Simulation summary

Q: What does r²SCAN+SOC give for FePd2Ni [P2/m] (at 8 GPa)?
A: The calculated E_gap is 0.00 eV.

Task: estimate the HSE06 result for LiCuZnHfS4 [P222] (+2% uniaxial strain along [010]).
Answer: calculated smallest direct gap 2.712 eV, hole conductivity effective mass (directional harmonic mean) 1.377 m₀, energy difference ΔE with respect to the unstrained lattice 0.832 meV per atom and tension-positive uniaxial stress 0.714 GPa

Q: What does SevenNet-l3i5 (machine-learned potential) give for CdHg3Zn3Te7 [R3m] (remark: without LO-TO splitting)?
A: The highest Γ-point phonon frequency is 168 cm^-1.

Task: estimate the revPBE0 result for Lu2ScCuO6 [P-1].
Answer: optical absorption threshold at 10 per micron 3.392 eV, optical reflectance for 589 nm light 15.49 %, optical constant n at 589 nm 2.298, absorption index k at 589 nm 0.000, optical constant n at 193 nm 2.191 and absorption index k at 193 nm 0.393

Task: estimate the RPA@r²SCAN result for B2 TaRu.
Answer: E_form -0.30 eV atom⁻¹

Task: estimate the r²SCAN+D3(BJ) result for 1T-SiTe2 [P-3m1].
Answer: atomic volume 27.8 A^3/atom

Task: estimate the PET-OMat-S (machine-learned potential) result for Mg2Cu5O7 [Imm2] (remark: doubtful: it relaxed to a cell whose proportions differ from the given one's by over 8%).
Answer: B0 128 GPa

Task: estimate the r²SCAN result for Ru5Ni3 [Cmmm].
Answer: mass per unit volume 11.30 g/cm^3, mean nearest-neighbour distance 2.589 Å, unit-cell edge length a 7.343 Å, unit cell dimension b 7.393 Å, lattice parameter c 3.689 Å and ⟨d⟩ from the Ru site to its 12 NNs 2.606 Å